Simulation summary

When tetragonal Cu₂Ge (P4/nmm) is calculated with r²SCAN+D3(BJ)-ATM, the density of states within about 0.4 eV of the Fermi energy is 0.316 states/eV per atom. We ran HSE06 hybrid DFT on Sb substituting for Sn (6-fold site) in a sheet of Sn2O3 (1 in 12) (remark: doubtful) and found that its ionization potential is 4.67 eV. When TiZn6 (R-3m) is calculated with r2SCAN meta-GGA, the mean atomic volume is 15.1 Å³/atom. We ran r²SCAN+SOC on the (112̄0) face of rhombohedral LaYS₂ (R3̄m) (7.9 Å slab) and found that its density of states within about 0.2 eV of the Fermi energy is 0.584 states/eV per atom. When a neutral vacant N site (Va_N) (next to 1 C) in monoclinic CoC₆N₆H₈O₂ (C2/m) (periodic cell with 46 atoms) is calculated with r²SCAN+rVV10, the net μ_spin per cell is 5 μ_B and the maximum local spin moment is 2.663 μ_B. We ran r²SCAN+D3(BJ) on a Sn-for-Al substitution (Sn_Al) (site 4 of 4) in trigonal InAl₂PAs₂ (P3m1) (1/16 substitution) (remark: doubtful: the moment doesn't fit the electron count, so bands are partly filled on this k-mesh) and found that its calculated HOMO-LUMO energy gap ΔE_HL is 0.000 eV. When a Cd-for-Pd substitution (Cd_Pd) in orthorhombic SrPdAuGa₂ (Cmme) (1/6 substitution) is calculated with HSE12s, the density of states within about 0.4 eV of the Fermi energy is 0.419 states/eV per atom. We ran PET-OMat-S (machine-learned potential) on Mg2NbIr (F-43m) (remark: without LO-TO splitting) and found that its ω_max(Γ) is 335 1/cm. When tetragonal NbRhPtZn (I4̄m2) is calculated with MS1, the density of states within about 0.4 eV of the Fermi energy is 0.413 states/eV per atom. When a neutral vacant Au site (Va_Au) in orthorhombic PdAu (Pmma) (periodic cell with 32 atoms) is calculated with HSE06 hybrid DFT, the density of states within about 0.4 eV of the Fermi energy is 0.530 states/eV per atom. When the (311) face of L12 AuCu₃ (Pm3̄m) (4.5 Å slab) is calculated with r2SCAN meta-GGA, the work function is 4.71 eV. We ran DFT-LDA on trigonal Hf₃TaS₇Se (P3m1) and found that its density of states within about 0.4 eV of the Fermi energy is 0.241 states/eV per atom. We ran rVV10 on VS (P-6m2) and found that its density of states within about 0.4 eV of the Fermi energy is 0.731 states/eV per atom. We ran r²SCAN+rVV10 on a Bi-for-Sb substitution (Bi_Sb) (site 4 of 5) in triclinic In₇PAsSb₅ (P1) (1/10 substitution) and found that its substitution energy is 0.38 eV. When tetragonal Sr₂Zn₃SnGe₄ (P4̄m2) is calculated with HSE06 hybrid DFT, the density of states within about 0.4 eV of the Fermi energy is 0.163 states/eV per atom. We ran HSE06+D3(BJ) on orthorhombic InAlSe₃ (Cmc2₁) and found that its calculated maximum gap around the Fermi energy is 2.001 eV and its calculated HOMO-LUMO energy gap ΔE_HL is 2.001 eV. When the (010) face of monoclinic In₂PSb (P2₁/m) (11.0 Å slab) is calculated with DFT (PBEsol), the density of states within about 0.2 eV of the Fermi energy is 0.407 states/eV per atom. We ran HSE12s on the (010) face of monoclinic Y₃Co₂Sn₃ (C2/m) (4.3 Å slab) and found that its calculated E_gap is 0.00 eV. We ran r2SCAN meta-GGA on TiVAl2 (I4/mmm) and found that its density of states within about 0.4 eV of the Fermi energy is 0.627 states/eV per atom. We ran r2SCAN meta-GGA on orthorhombic CrZrTaC₃ (Imm2) and found that its formation enthalpy is -0.55 eV/atom. When a Rh-for-Ge substitution (Rh_Ge) (site 1 of 3) in triclinic CaGe₂O₅ (1/8 substitution) is calculated with DFT (PBEsol) (remark: doubtful), the calculated maximum gap around the Fermi energy is 1.516 eV. When the (11-20) surface of TiAuAl (P63/mmc) (4.4 Å film) is calculated with r²SCAN+D3(BJ)+SOC, the work function is 4.71 eV. We ran r²SCAN+rVV10 on a Lu-for-Hf substitution (Lu_Hf) (site 2 of 2) in monoclinic Sr₃CaHf₄O₁₂ (Pm) (1/8 substitution) and found that its net μ_spin per cell is 0.963 μ_B and its maximum local spin moment is 0.120 μ_B. We ran HSE06 hybrid DFT on the (112̄0) face of trigonal In₄P₃As (P3m1) (10.5 Å slab) and found that its calculated smallest direct gap is 1.831 eV. When rhombohedral Y₃Fe₈Ni (R3̄m) is calculated with HISS, the maximum local spin moment is 2.981 μ_B. We ran MACE-MPA-0 (machine-learned potential) on neutral antisite Se on the S sublattice (Se_S) (site 1 of 4) in trigonal MgZn₅S₄Se₂ (P3m1) (pure-element reservoirs, 36-atom supercell) and found that its formation enthalpy is 0.14 eV. When tetragonal La₅SnTe₄ (I4/m) is calculated with DFT-LDA, the density of states within about 0.2 eV of the Fermi energy is 0.519 states/eV per atom. We ran HSE06 hybrid DFT on the (010) face of orthorhombic VGaO₃ (Cmcm) (12.1 Å slab) (remark: not the ground state) and found that its maximum local spin moment is 1.720 μ_B. We ran r²SCAN+SOC on neutral antisite Ag on the Al sublattice (Ag_Al) (next to 5 Ag, 6 Al and 1 Cu) in monoclinic Ag₃Cu₂Al₅ (Cm) (pure-element reservoirs, 30-atom supercell) (remark: doubtful: it includes the strain energy of another functional's geometry) and found that its formation enthalpy is -0.33 eV. When a Ta-for-Sr substitution (Ta_Sr) in trigonal SrCaGe (P31m) (1/9 substitution) is calculated with optPBE-vdW (remark: doubtful: it includes the strain energy of another functional's geometry), the substitution energy is 3.53 eV. We ran optB88-vdW on the (100) surface of CaPt2Ga2 (I4/mmm) (8.2 Å film) (remark: doubtful: it includes the strain energy of another functional's geometry) and found that its E_surf is 1.14 J m⁻². We ran HSE06 hybrid DFT on a Zn-for-Cr substitution (Zn_Cr) (site 1 of 2) in rhombohedral ScVCr₂O₆ (R3) (1/8 substitution) and found that its calculated HOMO-LUMO energy gap ΔE_HL is 0.567 eV, its net μ_spin per cell is 14 μ_B and its maximum local spin moment is 2.856 μ_B.